With r2SCAN+D4, we obtain for strontium iron arsenide (I4/mmm) an E_f of -0.64 eV per atom. With HSE06 hybrid DFT, we obtain for Hf3Ge2 (P4/mbm) an E_f of -0.77 eV per atom. With OFR2, we obtain for 211 MAX phase Nb2AlC an E_f of -0.60 eV per atom. With DFT (PBE), we obtain for cryolite (trisodium hexafluoroaluminate) an E_f of -3.12 eV per atom. As measured, it has a formation enthalpy of -3284 kJ/mol (cryolite, 298 K).